alpha-Al2O3 in R-3c, no. 167, complex of substitutional La on the Al site and an O-site vacancy, charge +1, spin 1/2, about C1 symmetry, nucleus: Al with 5 O at 1.81 to 1.96 Å, with the most spin
functional: PBEsol on HSE06 geometries
²⁷Al quadrupolar coupling constant: 2.80 MHz
site spin magnetisation (Voronoi-cell integration): 0.246 electrons